When Cd4As5P3 (space group P2) is calculated with HSE06 (remark: doubtful: it includes the strain energy of another functional's geometry), the mixing enthalpy with respect to I4122 CdAs2 and I4122 CdP2 is 18.47 meV/atom.